Compound; System; Method; Remark; ¹⁴N Fermi contact hyperfine constant [MHz]; Dipolar hyperfine coupling T of ¹⁴N (A∥ = A_iso + 2T) [MHz]
β-trisilicon tetranitride; substitutional P on the N site (PN), charge +1, spin 1/2, on the N site with 3 Si at a mean 1.73 Å, about C3h symmetry, nucleus: N with 3 Si at 1.71 to 1.74 Å, 2.99 Å from the atom with the most spin, mean of 6 alike; r2SCAN on HSE06 geometries; "this charge is never the stable one; in a test radical the isotropic part was over 25% off the all-electron value"; 1.67; 0.78